When the (100) surface of Al2Au7Cu [I4/mmm] (film thickness 4.1 Å) is calculated with HSE06 (remark: doubtful), the work function is 4.68 eV.